DFT results

formula	symmetry	system	theory	out-of-plane strain ε⊥ for the (0001) orientation [%]
Hf4Al2CN	P-3m1	-1.6% biaxial strain in the (0001) plane	DFT-PBE	1.264
InSbNi2O6	R3	+2% biaxial strain in the (0001) plane	DFT-PBEsol	-2.247
MoWS4	P-6m2	+2% biaxial strain in the (0001) plane	PBE+D3(BJ)	-0.646
Cr2Nb2C3Si	P3m1	(0001) plane strained biaxially by +0.5%	DFT (LDA)	-0.514
In3GaSe2S2	P3m1	(0001) plane strained biaxially by +3%	PBE+D3(BJ)	-2.085
SmCo2Al3	P6/mmm	(0001) plane strained biaxially by +1%	DFT-PBEsol	-0.926
HfRe2	P6_3/mmc	(0001) plane strained biaxially by -0.75%	DFT-PBEsol	0.726
TaReS2Te2	P3m1	(0001) plane strained biaxially by +0.75%	PBE+D3(BJ)	-0.301
LiRh	P-6m2	-1% biaxial strain in the (0001) plane	DFT-PBEsol	0.276
Mg7SeTe6	R-3m	(0001) plane strained biaxially by +2.4%	DFT-PBE	-1.457
W2Mo	P-3m1	-0.75% biaxial strain in the (0001) plane	DFT-PBEsol	0.667
Zn2SSe	P3m1	(0001) plane strained biaxially by -1.2%	DFT-r2SCAN	0.708